ScHCl2 on the Al/Sc-terminated (111) surface of Al3Sc by rev-vdW-DF2 → Bader charge on the adsorbate (net) -0.79 e, Δφ on adsorption at 1.16 nm² per adsorbate 0.03 eV, highest-frequency harmonic mode of the adsorbate 1059 cm^-1
gaseous PtCl(CO)2, name: dicarbonylchloroplatinum by binary-encounter-Bethe (BEB) theory on Hartree-Fock orbitals with an ωB97M-V threshold (remark: not checked against measurements; Hartree-Fock's electronic state may differ from DFT's) → total ionisation cross section σ_ion for 70 eV electrons 13.1 Å², total ionisation cross section σ_ion for 100 eV electrons 13.1 Å², total ionisation cross section σ_ion for 200 eV electrons 10.9 Å², total ionisation cross section σ_ion for 500 eV electrons 6.69 Å², total ionisation cross section σ_ion for 1000 eV electrons 4.13 Å²
near-interface oxygen vacancy in a-HfO2/a-InGa3Zn2O8, 6.3 Å into the amorphous InGa3Zn2O8 from interface 2, total charge +1, reaction: H in the O vacancy → the vacancy + H on a nearby anion by HSE06 + transition-state theory with a kT/h prefactor (remark: one path at one site in one model; not checked against measurements) → log10 of the ZPE-corrected forward rate constant in s⁻¹ at 125 °C -2.8, log10 of the ZPE-corrected forward rate constant in s⁻¹ at 400 °C 3.8, log10 kr (s⁻¹, ZPE-corrected, T = 125 °C) -10.2, log10 kr (s⁻¹, ZPE-corrected, T = 400 °C) -0.5
rhombohedral SrAg4Sb2 (space group R-3m), r2SCAN structure by r²SCAN + spin-orbit coupling → Fermi velocity averaged over the Fermi surface 5.94 ×10⁵ m/s
H2_ad → 2 H_ad on Mo(321) with a preadsorbed H layer of 13.5 atoms nm⁻², 1.11 nm² cell by harmonic transition-state theory on RPBE//rev-vdW-DF2 → log10(kf/s⁻¹) at 200 °C 12.7, log10(kf/s⁻¹) at 300 °C 12.7, log10(kf/s⁻¹) at 400 °C 12.8, common logarithm of the rate constant of the back reaction in s⁻¹ per site, at 300 °C and unit coverages 7.9, log10 of the reactive sticking coefficient at 300 °C, neglecting site blocking by the layer -2.9
tetragonal Sc3MgRu2 (space group P4/mmm) by r²SCAN + spin-orbit coupling + Boltzmann transport (remark: the same calculation in r2SCAN missed its lab check) → phonon-limited electrical resistivity along a at 673 K 32.9 micro-ohm cm, electrical resistivity due to phonon scattering at 673 K, current along c 25.4 micro-ohm cm, directionally averaged electron-phonon resistivity at 673 K 30.0 micro-ohm cm
Si–N bond cleavage in the silicon nitride cluster model Si(NH2)2F-NHSiH3 by HF with acetic acid in aqueous solution, 3 further explicit waters, etchant at 1 mol/L, its parts already together, associative path by ωB97M-V/SMD//B3LYP-D4 (remark: this method missed its lab check; the change with temperature is unreliable; probably overstates the barrier, as another protonated group would leave first; ωB97M-V's Si-N barriers are far below those from measured etch rates) → free energy of activation ΔG_act (80 °C, max. rise from reactants or any prior minimum, even off-path) 50.6 kJ/mol, log10 of the per-bond transition state theory rate in s⁻¹ at 80 °C with 1 M preformed etchant complex 5.4
gas-phase abstraction Ru(Me-amd)2(CO)2 + H → Ru(CH3NC(CH2)NCH3)(Me-amd)(CO)2 + H2, Me-amd: N,N'-dimethylacetamidinate by transition-state theory with Eckart tunneling on PW6B95-D3(BJ)//ωB97X-D3(BJ) (remark: not checked against measurements) → log10 k at 100 °C (high-pressure limit, k in cm³ molecule⁻¹ s⁻¹) -14.1, log10 k at 200 °C (high-pressure limit, k in cm³ molecule⁻¹ s⁻¹) -13.5, log10 k at 300 °C (high-pressure limit, k in cm³ molecule⁻¹ s⁻¹) -13.1, log10 k at 400 °C (high-pressure limit, k in cm³ molecule⁻¹ s⁻¹) -12.8
cubic RhAl (space group Pm-3m), disorder due to antisite defects, long-range order parameter 0.51, where 1 is ordered and 0 random by LDA on PBEsol geometries (remark: the lattice partly rebuilt itself on relaxing; a cell changed shape, which a film might not allow; not fully relaxed) → electronic density of states at the Fermi energy, N(EF) 0.49 states/(eV atom), excess energy per atom over the defect-free crystal 0.405 eV/atom
borophosphosilicate glass with three B and two P to 14 Si (modelled as Si28B6P4O75), reaction B-O + HCl → B-Cl + H-O of one molecule with one B-O bond, at one 1.37 Å bond picked for a low transition state, with the attacked B bonded to 3 O, and the leaving O to 1 B and 1 Si at an angle of 127° to the bond by r²SCAN+rVV10 (remark: the glass is a bond-switching model) → ΔE_ZPE (free gas + empty glass → pre-reactive complex) 0.06 eV
tetragonal RhHg2 (space group P4/mmm), r2SCAN structure by DFT-PBEsol → ballistic conductance per unit area across the (001) plane 0.497 ×10¹⁵ S/m², ballistic conductance per unit area across the (100) plane 0.455 ×10¹⁵ S/m², ballistic conductance per unit area across the (110) plane 0.579 ×10¹⁵ S/m², ballistic conductance per unit area across the (101) plane 0.458 ×10¹⁵ S/m², ballistic conductance per unit area across the (111) plane 0.441 ×10¹⁵ S/m²
amorphous indium gallium zinc oxide with an atomic ratio of In:Ga:Zn = 4:2:3, In atom (with a share of the trapped electrons; neighbours O at 2.13, 2.17 and 2.25 Å; nearest metal In at 2.95 Å; 1.88 Å from the defect) at an O vacancy holding one H (charge -1; as H on metal; the missing O was bonded to 3 In and 1 Zn; nearest metals In at 1.9 Å, In at 2.2 Å, In at 2.2 Å, In at 2.4 Å and Zn at 2.9 Å) by r²SCAN ΔSCF (remark: not checked against measurements; a learned potential made the glass; it may ionize in a larger cell; metals trap two of the electrons, and in HSE06 such forms are almost never as stable as charge +1; without the cell's charged background, about 0.2 eV higher per unit of positive charge) → XPS chemical shift ΔEb of the In 3d level relative to its mean in the defect-free film -0.52 eV
Al substituting for Co at the Σ5 (310)[001] symmetric tilt grain boundary in fluorite CoSi2, one solute atom per 0.89 nm² by DFT-r2SCAN (remark: not checked against measurements) → ΔE_seg for the lowest-energy segregation site, bulk CoSi2 substitutional reference (negative = attractive) -2.25 eV
ZnO in the P63mc structure containing 5.9×10²⁰ indium impurities per cubic centimeter on 1.39% of the zinc lattice positions, periodic array of neutral dopants, at the undoped r2SCAN lattice, no spin-orbit coupling by DFT-r2SCAN (remark: not checked against measurements) → Fermi energy above the conduction band edge for jellium doping of the pure host to the same electron density 0.872 eV
Pd2Si (space group P-62m), O trapped at a vacancy of Si, the lowest of the inequivalent Si sites, O next to 1 Si, host Si displaced off the lattice sites, including the vacancy's formation, O taken from O2 gas, removed Si referred to the pure element by RPBE on rescaled r²SCAN geometries (remark: not checked against measurements) → E_sol (no ZPE) 1.41 eV, ZPE-corrected solution energy (ZPE from r2SCAN) 1.42 eV
gaseous c-C3F6O, name: hexafluoropropylene oxide by binary-encounter-Bethe (BEB) theory on Hartree-Fock orbitals with an ωB97M-V threshold (remark: not checked against measurements) → electron energy at which the ionization cross section peaks 125 eV
Ta5GeB2 (space group I4/mcm), r2SCAN structure by LAK → ballistic conductance per unit area across the (001) plane 0.366 ×10¹⁵ S/m², ballistic conductance per unit area across the (100) plane 0.406 ×10¹⁵ S/m², ballistic conductance per unit area across the (110) plane 0.398 ×10¹⁵ S/m², ballistic conductance per unit area across the (101) plane 0.396 ×10¹⁵ S/m², ballistic conductance per unit area across the (111) plane 0.397 ×10¹⁵ S/m²
Ca-doped m-Hf0.5Zr0.5O2 (P21/c), 3.12 cat% Ca, with 1.56% compensating O vacancies, clamped to the polar phase's (111) plane at 0% biaxial strain, in its own lowest orientation, one quasi-random Zr16Hf15CaO63 cell by DFT-r2SCAN (remark: not checked against measurements; the monoclinic phase is strongly distorted) → mean strain-clamped static permittivity, electronic plus ionic 27.4, clamped static ε⊥, with the long axis at approx. 55° and the twofold axis at approx. 55° to the film normal and the normal within its acute angle 22.2, mean electronic dielectric constant 4.63, minimum principal value of the static relative permittivity tensor at fixed strain 16.6, ε2^S (static, ε1^S ≤ ε2^S ≤ ε3^S, principal values) 24.2, highest principal static k value at fixed strain 41.2
sinoite (Si2ON2), substitutional Au on the Si site (Au_Si) by G₀W₀@r²SCAN + r²SCAN relaxation energies (remark: spin-orbit coupling matters here, and is left out; less sure for a partly filled d or f shell; an unsure finite-size correction; the host's gap may be too narrow; not converged with the cell's size; not checked against measurements) → (-2/-3) CTL above the VBM 4.74 eV, (-3/-5) CTL above the VBM 6.84 eV
cubic Al2Sc (space group Fd-3m), Sc antisite on the Al site (Sc_Al) by PBEsol + dilute-defect thermodynamics (remark: not checked against measurements) → low-T effective defect formation energy, E_f^eff, for the on-stoichiometry crystal 1.43 eV
isolated Cd atom on unsupported graphene with a 21.8° tilt GB made up of five- and seven-membered rings by RPBE on r²SCAN+rVV10 geometries (remark: the same calculation in r2SCAN+rVV10 missed its lab check) → −ΔE_ads at the most stable site, relative to the free atom -0.11 eV, saddle-point energy for passing through, measured from the free-atom limit 9.73 eV, ΔE at the most stable site, relative to an adatom on the defect-free sheet 0.00 eV, transition-state energy for passing through the sheet, relative to an adatom on the pristine sheet 9.62 eV
gaseous SiF4(AsH3) by PBE0-D3(BJ) → magnitude of the dipole moment 0.71 D, HOMO level -8.06 eV, theoretical HOMO–LUMO gap 7.48 eV, zero-point energy (ZPE) 92.1 kJ/mol, standard molar entropy at 298 K 415 J/(mol K), harmonic wavenumber of the most intense infrared absorption 1027 cm^-1
Ge(100)-(2×1), with one H on each dimer atom, C atom (in C9H24HfN3; bonded to 3 H and N; one of 3 alike) of the adsorbed product of the step Ge-H* + Hf(NEtMe)4 → Ge-Hf(NEtMe)3* + HNEtMe, coverage 0.78 per nm² by r²SCAN ΔSCF on r²SCAN+rVV10 geometries (remark: not checked against measurements; the product may have lower forms) → XPS chemical shift of C 1s referenced to C bonded to 3 H and one N in TEMAHf vapor -0.58 eV, ΔBE_initial-state(C 1s) vs. C bonded to 3 H and N in Hf(NEtMe)4(g) 1.04 eV, C 1s BE shift due to core-hole screening, relative to C coordinated by 3 H and N in gas-phase TEMAH -1.62 eV
H2O adsorbed on hydroxylated wurtzite ZnO(10-10), with 3.0 terminal OH, 3.0 bridging OH and 3.0 H2O per nm², coverage 0.75 per nm², intact by RPA+rSE@PBEsol//r²SCAN+rVV10 (remark: not checked against measurements) → ΔE_ads (negative means binding) -0.57 eV
monoclinic ZrO2 (space group P2_1/c), H–C complex (H_i–C_O), charge +1, on the O site with 3 Zr at 2.05 to 2.16 Å by DFT-r2SCAN (remark: such values missed their lab check, which had only other elements) → initial-state Zr 3d ΔBE referenced to the defect-free host (1 atom, distance to defect center 2.3 Å, algebraic minimum over 2 nonequivalent sites at that distance) -0.35 eV, Zr 3d BE shift vs. defect-free bulk in the initial-state approximation (single atom 2.3 Å from the defect centre, higher-valued of 2 environments at this distance) -0.21 eV, Zr 3d initial-state CLS (binding-energy scale, perfect-crystal reference) of one atom at a distance of 2.8 Å from the defect centre 0.28 eV, Zr 3d initial-state CLS (binding-energy scale, perfect-crystal reference) of one atom at a distance of 3.0 Å from the defect centre 0.41 eV, Zr 3d initial-state CLS (binding-energy scale, perfect-crystal reference) of one atom at a distance of 3.2 Å from the defect centre 0.27 eV, Zr 3d initial-state CLS (binding-energy scale, perfect-crystal reference) of one atom at a distance of 3.6 Å from the defect centre 0.29 eV
Hf0.5Zr0.5O2 in the polar orthorhombic Pca2_1 structure with Ga replacing 6.25% and Sc replacing 6.25% of the cations, charge-balanced by vacancies on 3.12% of the O sites, stress-free, one quasi-random Hf14Zr14Ga2Sc2O62 cell, uniform polarization reversal through the tetragonal structure by HSE06 on r²SCAN+rVV10 geometries (remark: a more distorted form of the stress-free polar phase is lower; includes an atom's hop to another site) → theoretical bandgap energy (at the transition state) 5.26 eV
aqueous hydrolysis of the silicon–nitrogen bond by H2O in silicon nitride modeled as the Si(NH2)F2-NHSiH3 cluster, 3 further explicit waters, in pure water, associative path by ωB97M-V/SMD//B3LYP-D4 (remark: this method missed its lab check) → free energy of the fourth transition state (forming the Si–O bond) with respect to the isolated reactants at 25 °C 8.8 kJ/mol, Gibbs free energy of the fourth intermediate (adduct) relative to the separated reactants at 25 °C 0.9 kJ/mol, Gibbs free energy change from the isolated reactants to the fifth transition state, which involves 2 hydrogen transfers, at 25 °C 25.9 kJ/mol, Gibbs energy change from the separated reactants to the fifth intermediate (adduct) at 25 °C -45.0 kJ/mol, Gibbs free energy of TS6 (Si-N bond cleavage) relative to the separated reactants at 25 °C -24.5 kJ/mol, relative Gibbs energy of the post-reaction complex (25 °C, separated reactants as zero) -56.0 kJ/mol
gas-phase dissociative electron attachment e⁻ + GeH2(NMe3) → GeH(NMe3)⁻ (as loosely held pieces) + H by ωB97M-V//ωB97X-D3(BJ) (remark: not checked against measurements) → thermodynamic threshold energy at 0 K 2.83 eV
polar orthorhombic (Pca21) ZrO2 with Ti on 9.38% of the cation sites, stress-free, one quasi-random Zr29Ti3O64 cell, uniform polarization reversal with the polar and spacer layers swapping roles by DFT-r2SCAN (remark: not checked against measurements) → energy difference between the reversed and initial states at fixed dopant positions 0.1 meV per formula unit, Ps along c (ΔP/2) 44.3 μC/cm2
silicon-doped monoclinic HfO2, S.G. P21/c, 6.25% cation-site doping, 3.12% of O sites vacant and uncompensated, stress-free, one quasi-random Hf30Si2O62 cell by r²SCAN+rVV10 → density ρ 9.756 g/cm³, effective polar-mode frequency 346 cm^-1
monoclinic InGaZnO4 (space group P2/m), Li–F complex (Li_Zn–F_O), Ga and Zn ordered in rows, charge +1, spin 1/2, on the O site with 3 In and 1 Zn at a mean 2.12 Å, about Cs symmetry, nucleus: Li with 4 O at 1.90 to 2.13 Å and 1 F at 2.08 Å, part of the defect, 2.13 Å from the atom with the most spin by DD-PBE0 on HSE06 geometries → ⁷Li isotropic hyperfine coupling constant -1.84 MHz, axial component b of the ⁷Li hyperfine tensor (A∥ = A_iso + 2b) 2.18 MHz, CQ(⁷Li) 0.15 MHz, local spin population from Voronoi analysis -0.004 electrons
the gas-phase reaction Y(tBu)Cl2 → YCl2 + tBu by CCSD(T)//PBE0-D3(BJ) (remark: not checked against measurements) → bond strength as the dissociation enthalpy at T = 298 K 250.7 kJ/mol